Task: estimate the r2SCAN+rVV10 result for clean Si₀.₅Ge₀.₅(100)-p(2×2) with asymmetric dimers after uptake of 13.1 Br/nm² (periodic surface cell, 1.23 nm² in area) (remark: a rebuilt layer, which a real surface needn't reach; one random arrangement of the alloy).
Answer: initial-state mean Bader charge of the surface silicon atoms that go on to bond 1 added Br 0.09 e

Task: estimate the r2SCAN+rVV10 result for the clean p(2×2)-reconstructed Ge(100) surface with asymmetric (buckled) dimers after uptake of 9.4 I atoms/nm² (periodic surface cell, 1.28 nm² in area) (remark: a rebuilt layer, which a real surface needn't reach).
Answer: mean Bader charge of lifted surface Ge bonded to 2 I from the added atoms, before modification 0.08 e, Bader charge after modification (mean), lifted surface Ge bonded to 2 added I 0.53 e, avg. d(Ge–Ge) of intact backbonds before modification (lifted surface Ge bound to 2 added I) 2.530 Å and mean interatomic distance r(Ge–Ge) in the intact back bonds once the surface is modified, for a lifted surface Ge with 2 added I attached 2.604 Å

Q: What does r2SCAN+rVV10 give for Rh(100) + 0.9 S/nm² (adsorbed on the bare surface) (periodic surface cell, 1.15 nm² in area) (remark: its electronic state is in doubt)?
A: The initial-state mean Bader charge of the surface rhodium atoms that go on to bond 1 added S is -0.04 e, the mean Bader charge of surface Rh bonded to 1 added S, after modification is 0.06 e, the initial mean bond distance to back-bonded Rh neighbours, intact bonds, for surface Rh that takes up 1 added S is 2.650 Å and the mean Rh–Rh back-bond length after modification, intact back bonds of surface Rh bonded to 1 added S is 2.681 Å.

Task: estimate the r2SCAN+rVV10 result for amorphous Si₂N₂O with NH₂ (1.7 nm⁻²), OH (3.4 nm⁻²) and NH (3.4 nm⁻²), after adsorption of HF at 5.1 nm⁻² (periodic surface cell, 1.18 nm² in area) (remark: a rebuilt layer, which a real surface needn't reach; one patch of a glass that a learned potential made; the starting surface has a lower form).
Answer: mean Bader charge of lifted surface Si bonded to 1 F from the added atoms, before modification 3.19 e, Bader charge after modification (mean), lifted surface Si bonded to 1 added F 3.30 e, mean bond length before surface treatment for the retained back bonds to nitrogen of a lifted surface silicon atom binding 1 added F 1.766 Å and final mean length of the Si–N back bonds that survive modification, for surface Si lifted and bonded to 1 added F 1.720 Å

Q: What does r2SCAN+rVV10 give for F adsorbed on clean GaAs(110), coverage 5.9 nm⁻² (periodic surface cell, 1.35 nm² in area) (remark: a rebuilt layer, which a real surface needn't reach)?
A: The mean Bader charge of lifted surface Ga bonded to 2 F from the added atoms, before modification is 0.68 e, the Bader charge after modification (mean), lifted surface Ga bonded to 2 added F is 1.36 e, the mean bond length before surface treatment for the retained back bonds to arsenic of a lifted surface gallium atom binding 2 added F is 2.417 Å and the final mean length of the Ga–As back bonds that survive modification, for surface Ga lifted and bonded to 2 added F is 2.518 Å.

Task: estimate the r2SCAN+rVV10 result for a rearranged form of bare monoclinic ZrO2(001), after replacing 5.6 O per nm² by S (periodic surface cell, 1.07 nm² in area) (remark: a rebuilt layer, which a real surface needn't reach).
Answer: initial-state mean Bader charge of the surface zirconium atoms that go on to bond 2 added S 2.61 e, mean Bader charge of surface Zr bonded to 2 added S, after modification 2.48 e, mean Zr–O back-bond length before modification, for back bonds that stay intact, surface Zr bonded to 2 of the added S 2.156 Å and mean interatomic distance along intact Zr–O back bonds in the modified surface, for surface Zr binding 2 added S 2.163 Å

Task: estimate the r2SCAN+rVV10 result for initially bare α-Al2O3(1-102), after replacing 4.1 O per nm² by 2 Cl each (1.22 nm² cell) (remark: a rebuilt layer, which a real surface needn't reach).
Answer: initial-state mean Bader charge of the surface aluminum atoms that go on to bond 1 added Cl 2.58 e, mean Bader charge of surface Al bonded to 1 added Cl, after modification 2.57 e, mean Al–O back-bond length before modification, for back bonds that stay intact, surface Al bonded to 1 of the added Cl 1.899 Å and mean interatomic distance along intact Al–O back bonds in the modified surface, for surface Al binding 1 added Cl 1.878 Å

Task: estimate the r2SCAN+rVV10 result for initially bare monoclinic WO3(001), after adsorbing 2.8 HBr per nm² (1.08 nm² cell).
Answer: initial-state mean Bader charge of the surface tungsten atoms that go on to bond 1 added Br 3.12 e, mean Bader charge of surface W bonded to 1 added Br, after modification 3.05 e, mean W–O back-bond length before modification, for back bonds that stay intact, surface W bonded to 1 of the added Br 1.903 Å and mean interatomic distance along intact W–O back bonds in the modified surface, for surface W binding 1 added Br 1.900 Å

Q: What does r2SCAN+rVV10 give for reconstructed fluorinated h-La₂O₃(0001) with F, after adsorption of 6.7 HF per nm² (periodic surface cell, 1.20 nm² in area) (remark: a rebuilt layer, which a real surface needn't reach)?
A: The initial-state mean Bader charge of the surface oxygen atoms that go on to bond 1 added H is -1.37 e, the mean Bader charge of surface O bonded to 1 added H, after modification is -1.33 e, the mean O–La back-bond length before modification, for back bonds that stay intact, surface O bonded to 1 of the added H is 2.379 Å and the mean interatomic distance along intact O–La back bonds in the modified surface, for surface O binding 1 added H is 2.465 Å.

Q: What does r2SCAN+rVV10 give for SrTiO₃(001) (tetragonal, TiO₂-terminated), bare before adsorption of 14.9 HF per nm² (periodic surface cell, 1.21 nm² in area) (remark: a rebuilt layer, which a real surface needn't reach)?
A: The mean Bader charge of lifted surface O bonded to 2 H from the added atoms, before modification is -1.25 e, the Bader charge after modification (mean), lifted surface O bonded to 2 added H is -1.23 e, the mean bond length before surface treatment for the retained back bonds to strontium of a lifted surface oxygen atom binding 2 added H is 2.727 Å and the final mean length of the O–Sr back bonds that survive modification, for surface O lifted and bonded to 2 added H is 2.503 Å.

Q: What does r2SCAN+rVV10 give for initially bare InP(110), after adsorbing 2.7 Cl per nm² (1.47 nm² cell) (remark: a rebuilt layer, which a real surface needn't reach)?
A: The initial-state mean Bader charge of the surface indium atoms that go on to bond 1 added Cl is 0.90 e, the mean Bader charge of surface In bonded to 1 added Cl, after modification is 1.05 e, the mean In–P back-bond length before modification, for back bonds that stay intact, surface In bonded to 1 of the added Cl is 2.538 Å and the mean interatomic distance along intact In–P back bonds in the modified surface, for surface In binding 1 added Cl is 2.531 Å.

Q: What does r2SCAN+rVV10 give for the initially clean (101̄0) surface of GaN after 6.1 N per nm² have each been replaced by 3 F (periodic surface cell, 0.99 nm² in area) (remark: a rebuilt layer, which a real surface needn't reach)?
A: The mean Bader charge of lifted surface Ga bonded to 3 F from the added atoms, before modification is 1.55 e and the Bader charge after modification (mean), lifted surface Ga bonded to 3 added F is 2.05 e.